DFT results

According to B3LYP-D4/C-PCM, the intermediate in the aqueous cleavage of the Si-Br bond of SiH(SiH3)2-Br (a cluster model of silicon after a halogen's etch) by water (3 further explicit waters, in pure water, associative path; at this point: adduct) has a silicon–bromine separation along the bond to the leaving group of 2.794 Å, an interatomic distance between Si and O in the new bond of 1.857 Å and an entering group–reaction centre–leaving group bond angle of 176 degrees.
At the scalar-relativistic Hartree-Fock level, a single gas-phase pair of neutral Si and Nb atoms (lowest electronic state found, relative to the separate atoms) (remark: not checked against measurements) shows an interaction energy at a separation of 1.1 Å of 72.73 eV, an interaction energy at a separation of 1.2 Å of 47.17 eV, an interaction energy at a separation of 1.3 Å of 30.96 eV, an interaction energy at a separation of 1.4 Å of 20.44 eV, an interaction energy at a separation of 1.5 Å of 13.20 eV and an interaction energy at a separation of 1.6 Å of 8.419 eV.
At the transition-state theory on rev-vdW-DF2//r2SCAN+rVV10 level, the reaction O-H* + Hf(OtBu)4 → O-Hf(OtBu)3* + tBuOH (Hf(OtBu)4 = tetrakis(tert-butoxo)hafnium) at a full inhibitor layer of bis(dimethylamino)dimethylsilane (bound by SiMe2(NMe2)2 + H* → SiC4H12N* + C2H7N; 1.7 per nm²) on amorphous HfO2 with 6.7 OH per nm² (1.19 nm² cell, gas at 10 Pa) (remark: not checked against measurements; a higher saddle may lie on the way; a surface atom is drawn up, over an unknown barrier; an unconfirmed saddle; crowded by its periodic images; one patch of a glass that a learned potential made; with estimated vibrations) shows an Arrhenius activation energy referenced to the adsorbed state at 250 °C of 1.64 eV and a log10 of the rate constant from the adsorbed state in s⁻¹ at 250 °C of -3.0.
At the B3LYP-D4/C-PCM with no outer waters level, the dication [In(C$_5$H$_{10}$NO$_2$S)(H$_2$O)$_4$]²⁺ in water (pentagonal bipyramidal, singlet, ligand bound by 1 amine N, 1 carboxyl O and 1 thioether S; ligand, in any protonation state: L-methioninate) shows a maximum harmonic vibrational wavenumber of 3816 cm⁻¹.
At the r2SCAN-D4//ωB97X-D3(BJ) level, the gas-phase dissociative ionization e⁻ + In(EtCp)Me → InMe⁺ + EtCp + 2 e⁻ (remark: not checked against measurements) shows a 0 K thermochemical limit for the reaction of 8.45 eV.
According to RPBE//r2SCAN+rVV10, the reaction Ni(en)* + 2 Cl* → Ni vacancy + NiCl2(en)(g) (en = ethylenediamine) at a top Ni atom (originally bonded to 5 Cl) on NiCl2(10-14) (1.44 nm² cell) (remark: not checked against measurements) has a desorption energy of the etching product of 0.94 eV.
At the r2SCAN + T-matrix and Boltzmann transport level, Fe on Si's site in diamond cubic Si [Fd-3m] (charge -1, 1 unpaired electron, no free-carrier scattering, 1e20 defects/cm³) (remark: this method missed its lab check on dopants that give free carriers; leaves out scattering by the defect's spin or reorientation; rough, as its electronic state depends on the k-points) shows an average phonon-defect relaxation rate 1/τ at 1 THz, mass mismatch only of 0.027 ns⁻¹, an average phonon-defect relaxation rate 1/τ at 1.5 THz, mass mismatch only of 0.16 ns⁻¹, an average phonon-defect relaxation rate 1/τ at 2 THz, mass mismatch only of 0.61 ns⁻¹, an average phonon-defect relaxation rate 1/τ at 3 THz, mass mismatch only of 8.0 ns⁻¹, an average phonon-defect relaxation rate 1/τ at 4 THz, mass mismatch only of 42 ns⁻¹ and an average phonon-defect relaxation rate 1/τ at 6 THz, mass mismatch only of 24 ns⁻¹.
According to optB88-vdW//rev-vdW-DF2, Al(CH$_3$)$_2$Br* dissociation to Al(CH$_3$)Br* + CH$_3$* on Al$_3$Ta(110)-Al (remark: this method puts whole depositions too far uphill) has a surface reaction energy ΔE, each adsorbate in its own cell of 0.22 eV.